tetragonal Sr3HfTiO7 (space group No. 107), biaxially strained by +1.5% in the (110) plane
functional: r2SCAN meta-GGA
strain perpendicular to the (110) plane: -0.998 %

tetragonal RhSn2 (space group No. 140), biaxially strained by -1% in the (110) plane
functional: r2SCAN meta-GGA
strain perpendicular to the (110) plane: 0.789 %

tetragonal MnFeZrGe2 (space group No. 119), biaxially strained by +3% in the (110) plane
functional: DFT (PBEsol)
strain perpendicular to the (110) plane: -1.915 %

tetragonal CuAuInAlTe4 (space group No. 82), biaxially strained by +1.6% in the (110) plane
functional: HSE06 hybrid DFT
strain perpendicular to the (110) plane: -1.162 %